Computed values

Task: estimate the SOGGA result for a (10-11) slab of Ir3Zn2 (No. 166) (9.4 Å film).
Answer: density of electronic states g(E) within roughly 0.2 eV on either side of the Fermi level 0.918 states/eV per atom

Q: What does PBEsol give for the (11-20) surface of Sc2BiSe (R3m) (3.9 Å film)?
A: The density of electronic states g(E) within roughly 0.2 eV on either side of the Fermi level is 0.804 states/eV per atom.

Q: What does PBEsol give for a (100) slab of SrAuIn (No. 62) (7.7 Å film)?
A: The density of electronic states g(E) within roughly 0.2 eV on either side of the Fermi level is 0.625 states/eV per atom.

Task: estimate the TM result for Ta3W (No. 166).
Answer: density of electronic states g(E) within roughly 0.2 eV on either side of the Fermi level 1.037 states/eV per atom and mean Fermi velocity ⟨v_F⟩ 5.709 10⁵ m/s

Task: estimate the optB88-vdW result for a (100) slab of HfTi2Al2 (No. 127) (11.1 Å film).
Answer: density of electronic states g(E) within roughly 0.2 eV on either side of the Fermi level 1.186 states/eV per atom

Task: estimate the LDA result for SrCu2Sn (No. 194).
Answer: density of electronic states g(E) within roughly 0.2 eV on either side of the Fermi level 0.369 states/eV per atom

Q: What does PBEsol give for the (001) surface of Ir2Ni (I4/mmm) (5.4 Å film)?
A: The density of electronic states g(E) within roughly 0.2 eV on either side of the Fermi level is 1.535 states/eV per atom.

Task: estimate the r2SCAN+rVV10 result for MoNi2 (No. 191).
Answer: density of electronic states g(E) within roughly 0.2 eV on either side of the Fermi level 0.794 states/eV per atom and mean Fermi velocity ⟨v_F⟩ 4.383 10⁵ m/s

Task: estimate the PBEsol result for a (010)-oriented film of Mg3Ga2Al (about 7 Å thick ({001} on the underlying tetragonal axes), with In for the outermost Mg) (remark: doubtful).
Answer: density of electronic states g(E) within roughly 0.2 eV on either side of the Fermi level 0.422 states/eV per atom

Task: estimate the LDA result for a (001) slab of SrIr4Ga2Ge4 (No. 121) (4.5 Å film).
Answer: density of electronic states g(E) within roughly 0.2 eV on either side of the Fermi level 0.920 states/eV per atom

Task: estimate the TASK result for a (100) slab of HfAgGe2 (No. 129) (3.8 Å film).
Answer: density of electronic states g(E) within roughly 0.2 eV on either side of the Fermi level 0.428 states/eV per atom

Q: What does r2SCAN give for a (11-20) slab of Co4NiCu (No. 156) (4.9 Å film)?
A: The density of electronic states g(E) within roughly 0.2 eV on either side of the Fermi level is 0.822 states/eV per atom, the DOS spin polarization near E_F is -62.39 % and the maximum local spin moment is 2.136 μB.

Task: estimate the HSE06 result for the (100) surface of V2Sn (I4/mmm) (8.1 Å film).
Answer: density of electronic states g(E) within roughly 0.2 eV on either side of the Fermi level 0.526 states/eV per atom

Task: estimate the HSE06 result for a (10-10) slab of Co3Zn (No. 166) (4.3 Å film).
Answer: density of electronic states g(E) within roughly 0.2 eV on either side of the Fermi level 0.243 states/eV per atom, DOS spin polarization near E_F -7.73 % and maximum local spin moment 2.122 μB

Q: What does r2SCAN give for a (11-20) slab of SrMg2Rh (No. 160) (9.2 Å film)?
A: The density of electronic states g(E) within roughly 0.2 eV on either side of the Fermi level is 0.534 states/eV per atom.

Q: What does rev-vdW-DF2 give for a (101) slab of Zr5AgIn4 (No. 123) (9.2 Å film)?
A: The density of electronic states g(E) within roughly 0.2 eV on either side of the Fermi level is 0.940 states/eV per atom.